Simulation summary

## Mg₃Sn₃Se₂Te₄ [C2/m]
DFT (PBEsol) results
mean distance between the magnesium site and the 6 closest atoms: 2.914 angstrom

## BaAgCuAs₂ [P4/nmm]
HSE06 hybrid DFT results
enthalpy of formation: -0.59 eV per atom

## Ru₄NiCu₃Al₈ [Amm2], -1% biaxial strain in the (010) plane
BEEF-vdW results
calculated band gap: 0.00 eV

## NbV₄Ni [F4̄3m]
DFT (PBEsol) results
ν_H: 0.358
polycrystalline longitudinal sound velocity: 6.013 km/s
polycrystalline transverse sound velocity: 2.830 km/s
elastic-constant Debye temperature T_D: 396.7 K

## VPO₅ [P4/nmm], started as P4/n
HSE06 hybrid DFT results
remark: doubtful: it relaxed to a cell whose proportions differ from the given one's by over 8%
compression modulus: 47 GPa

## Ca₃Al₂P₄ [C2/c]
rMS-RPBEl results
enthalpy of formation: -1.04 eV per atom

## Hf2TlC [P63/mmc], +1.5% uniaxial strain along [0001]
r2SCAN meta-GGA results
cell length a: 3.321 angstrom
unit cell dimension c: 14.95 angstrom
ρ: 13.34 g/cm3
mean distance to the closest neighbouring atom: 2.493 angstrom
minimum first-shell coordination distance d_min of Hf: 2.267 angstrom
d_max from Hf to its first coordination shell: 2.267 angstrom
expt.: unstrained Hf2TlC (Cr2AlC type (H-phase), P63/mmc): a = 3.32, c = 14.63 Å; unstrained Hf2TlC (M2AX (211 MAX phase), P63/mmc): density = 13.65 g/cm³ (theoretical density from lattice parameters)

## Cs2AlGaC4O12 [P-1]
GW (G0W0 from HSE06) results
calculated band gap: 7.51 eV

## CoPtNiSi3 [Pmm2], -1% biaxial strain in the (100) plane
DFT (PBEsol) results
volume per atom: 13.4 Å^3/atom

## CS₂ [Pbcn]
PBEsol+D3 results
reciprocal of the direction-averaged inverse hole effective mass: 1.540 mₑ

## LaH₂Cl [R3̄m]
rev-vdW-DF2 results
compression modulus: 34 GPa

## SrCaPd2CuGe3 [P1], +2% uniaxial strain along [001]
BLYP results
N(E) within ~0.4 eV of E_F: 0.562 states/eV per atom

## monoclinic TaTe₂ [C2/m]
DFT-LDA results
N(E) within ~0.2 eV of E_F: 0.392 states/eV per atom

## MgZn3Se3Te [Imm2]
PET-OMAD-S (machine-learned potential) results
volume per atom: 24.7 Å^3/atom

## RnF₃ [P2₁/c], on the lattice of XeF3
DD-RSH-CAM results
calculated band gap: 7.10 eV

## Lu₂SnTe [I4̄2d]
WC results
calculated band gap: 0.28 eV

## CdGaSbS [R3m], -1.5% biaxial strain in the (11-20) plane
HSE06 hybrid DFT results
calculated band gap: 0.89 eV

## C₃₂H₁₆O₆ [P2₁/c], at 1 GPa
r2SCAN+D3(BJ) results
calculated band gap: 0.85 eV

## Al₄ZrGeS₁₀ [Amm2], -1% biaxial strain in the (100) plane
TASK results
reciprocal of the direction-averaged inverse hole effective mass: 0.587 mₑ

## Ca₃SiO₅ [I4/mcm]
MACE-MPA-0 (machine-learned potential) results
elastic tensor component C44: 65.30 GPa
ν_H: 0.248
polycrystalline longitudinal sound velocity: 7.201 km/s
polycrystalline transverse sound velocity: 4.167 km/s
elastic-constant Debye temperature T_D: 590.8 K

## SeO₂ [Fm3̄m]
rev-vdW-DF2 results
ρ: 5.639 g/cm3
mean distance to the closest neighbouring atom: 2.198 angstrom
cell length a: 5.075 angstrom
min. NN distance for Se: 2.198 angstrom
expt.: SeO2 (downeyite, P42/mbc): density = 4.161 g/cm³ (X-ray)

## Fe₂CoB₂ [Immm], at 15 GPa
SevenNet-0 (machine-learned potential) results
volume per atom: 8.2 Å^3/atom

## PbSb2O6 [P-31m], +0.75% uniaxial strain along [1-100]
DFT-LDA results
average electron effective mass: 0.42 mₑ

## KAlSeTe [P222₁]
HSE06 hybrid DFT results
energy relative to the I212121 ordering: -4.661 meV/atom

## In₂Ga₂P₂AsSb [C2]
sX-LDA results
calculated band gap: 0.53 eV

## Ba₃SrGe₂O₈ [Amm2]
BEEF-vdW results
average electron effective mass: 0.43 mₑ

## C6H22Br4N2Sn [P-1], at 4 GPa
PET-MAD-S 1.6+D3(BJ) (machine-learned potential) results
wavenumber of the lowest-lying optical phonon at the Brillouin zone centre (negative if imaginary): 48.99 1/cm

## NbCr₃CN₃ [P3m1]
TPSS results
N(E) within ~0.2 eV of E_F: 0.431 states/eV per atom

## RuCoAg₂Al₆ [P3m1], on the lattice of RuCoCu2Al6
SG4 results
N(E) within ~0.2 eV of E_F: 0.318 states/eV per atom

## Li₄MnPd₅ [P4/mmm]
HSE06 hybrid DFT results
remark: not the ground state
spin polarisation near the Fermi level: -2.68 %
largest local magnetic moment (spin contribution): 4.435 μB

## SiC [P3m1]
r2SCAN meta-GGA results
Voigt–Reuss–Hill shear modulus: 181.3 GPa
Young's modulus (Voigt–Reuss–Hill average): 424.9 GPa
elastic tensor component C11: 510.3 GPa
elastic tensor component C12: 99.63 GPa
elastic tensor component C13: 42.85 GPa
expt.: SiC (phase not stated): shear modulus = 200 GPa (ceramic), Young's modulus = 470 GPa (whisker)

## Ru₂CoSi [F4̄3m]
DFT (PBEsol) results
remark: without LO-TO splitting
highest phonon wavenumber at q = 0 (without LO–TO splitting): 253 1/cm